Simulation summary

| crystal | symmetry | theory | V/N [Å³ per atom] |
|---|---|---|---|
| trigonal Li<sub>2</sub>CdTe<sub>2</sub> | P3m1 | r2SCAN+rVV10 | 26.1 |